Q: What does DFT-HSE06 give for BaSr3SbBr5 (Imm2) (-0.8% biaxial strain in the (010) plane)?
A: The calculated minimum direct energy gap is 2.056 eV.

Task: estimate the TM result for Mg3GeTe4 (I-42m).
Answer: conduction-band effective mass 0.47 m_e

Task: estimate the MS-PBEl result for SnTaS3Se (P3m1).
Answer: electronic DOS in a window of about ±0.2 eV centered on the Fermi energy 0.343 states/eV per atom

Task: estimate the DFT-r2SCAN result for CdBe3SeTe3 (Amm2).
Answer: calculated minimum direct energy gap 2.231 eV

Task: estimate the revTPSS result for SrThBr6 (No. 148) (remark: doubtful: it includes the strain energy of another functional's geometry).
Answer: E_f -1.99 eV atom⁻¹

Task: estimate the AM05 result for Ti2FeCoAl8 (No. 139).
Answer: E_f -0.33 eV atom⁻¹

Q: What does DFT-r2SCAN give for In2GaAlSe4 (No. 5) (remark: without LO-TO splitting)?
A: The highest phonon wavenumber at q = 0 (without LO–TO splitting) is 362 1/cm.

Task: estimate the DFT-PBEsol result for CaMg2S3 (No. 164).
Answer: C13 42.40 GPa, C33 134.3 GPa, C44 50.12 GPa, isotropic Poisson ratio (VRH) 0.232, longitudinal wave speed cL in a polycrystal 7.078 km s⁻¹ and transverse elastic wave velocity in the polycrystal 4.179 km s⁻¹

Task: estimate the DFT-PBEsol result for K2HfTaO6 (Fm-3m).
Answer: compression modulus 171 GPa

Q: What does BEEF-vdW give for WMnFeAl (No. 216) (+2% biaxial strain in the (001) plane, other dimensions held)?
A: The electronic DOS in a window of about ±0.2 eV centered on the Fermi energy is 0.223 states/eV per atom, the mean carrier speed at the Fermi energy is 2.048 10⁵ m/s, the strain energy is 16.91 meV atom⁻¹ and the average of the two in-plane principal stresses (tension taken as positive) is 10.43 GPa.

Task: estimate the MS0 result for Ca2BiCl (No. 166).
Answer: E_f -1.40 eV atom⁻¹

Q: What does r2SCAN+rVV10 give for Rh2PtInB (No. 123) (on the lattice of Rh2NiInB) (remark: doubtful: the average over energy may be far from the value at the Fermi level itself, and can even change the other way)?
A: The electronic DOS in a window of about ±0.2 eV centered on the Fermi energy is 0.184 states/eV per atom.

Q: What does DFT-PBEsol give for Mg6SnAl (No. 123)?
A: The arithmetic mean of the Voigt and Reuss shear moduli is 22.98 GPa, the Young's modulus E in the Hill approximation is 59.09 GPa, the C11 is 77.62 GPa, the C12 is 26.79 GPa, the C13 is 31.06 GPa and the C33 is 81.37 GPa.

Task: estimate the PET-OMat-S (machine-learned potential) result for Zn2GeSiN4 (No. 82).
Answer: compression modulus 174 GPa

Task: estimate the mBEEF result for Hf4IrAu (No. 123).
Answer: atomic volume 18.9 Å³/atom

Q: What does DFT-HSE06 give for Cu3N (No. 221)?
A: The calculated band gap Eg is 0.97 eV.
As measured, Cu3N (Pm-3m) has an optical gap of 1.92 eV (anti-ReO3, UV-vis absorption).

Task: estimate the r2SCAN+D3(BJ) result for Br4I3Cl (No. 44) (remark: doubtful: it relaxed to a cell whose proportions differ from the given one's by over 8%).
Answer: atomic volume 35.3 Å³/atom

Q: What does OFR2 give for ScCoC2 (No. 129)?
A: The electronic DOS in a window of about ±0.2 eV centered on the Fermi energy is 0.150 states/eV per atom.

Q: What does SCAN+rVV10 give for Nb2Te (No. 129)?
A: The calculated band gap Eg is 0.00 eV.

Task: estimate the rev-vdW-DF2 result for MgSc2SiO6 (No. 148) (remark: doubtful: it includes the strain energy of another functional's geometry).
Answer: E_f -3.28 eV atom⁻¹

Task: estimate the DFT-PBEsol result for W2AlGaS8 (No. 8).
Answer: electronic DOS in a window of about ±0.4 eV centered on the Fermi energy 0.190 states/eV per atom, arithmetic mean of the Voigt and Reuss shear moduli 44.18 GPa, Young's modulus E in the Hill approximation 107.6 GPa, max. Γ phonon freq. (computed cell) 435.8 1/cm, WAlS4–WGaS4 mixing energy (C2/m endmembers as reference) 1.129 meV atom⁻¹ and isotropic Poisson ratio (VRH) 0.218

Task: estimate the DFT-PBEsol result for GaAl2P3 (I-4m2) (+1% biaxial strain in the (001) plane).
Answer: atomic volume 20.5 Å³/atom

Task: estimate the MS1 result for Pd2Si (No. 225).
Answer: electronic DOS in a window of about ±0.2 eV centered on the Fermi energy 0.565 states/eV per atom, mean carrier speed at the Fermi energy 5.558 10⁵ m/s and relative total energy (P-62m phase taken as zero) 81.67 meV atom⁻¹

Task: estimate the DFT-r2SCAN result for LiPbIrH6 (No. 216).
Answer: calculated band gap Eg 2.19 eV

Q: What does rVV10 give for Zr2TiS2Se4 (No. 164)?
A: The calculated band gap Eg is 0.00 eV.

Q: What does DFT-PBEsol give for MnCu2SnTe3Se (No. 8)?
A: The electronic DOS in a window of about ±0.2 eV centered on the Fermi energy is 0.278 states/eV per atom, the near-EF spin polarization is 3.66 % and the highest spin magnetic moment among all atomic sites is 3.924 μB.

Task: estimate the r2SCAN-L result for TiIrRhIn (No. 119).
Answer: electronic DOS in a window of about ±0.2 eV centered on the Fermi energy 0.314 states/eV per atom and mean carrier speed at the Fermi energy 5.999 10⁵ m/s

Task: estimate the DFT (LDA) result for TiTe2 (No. 186) (remark: without LO-TO splitting).
Answer: highest phonon wavenumber at q = 0 (without LO–TO splitting) 287 1/cm

Task: estimate the PET-MAD-S 1.6 (machine-learned potential) result for TiZrTa2Ge2 (No. 107).
Answer: softest optical mode frequency at q = 0 (negative if unstable) 107.1 1/cm

Q: What does DFT-PBEsol give for Sr2SbBr (No. 141)?
A: The atomic volume is 34.9 Å³/atom.

Q: What does DFT-r2SCAN give for TaMoRuPt (No. 47)?
A: The mass density is 15.52 g/cc, the mean NN distance is 2.775 Å, the length of lattice vector a is 3.905 Å, the b-axis lattice constant is 3.943 Å, the lattice constant c is 3.981 Å and the mean Ta-site bond distance (CN = 12) is 2.788 Å.

Task: estimate the OFR2 result for CuGaSiSe4 (No. 82).
Answer: hole conductivity effective mass (directional harmonic mean) 0.408 m_e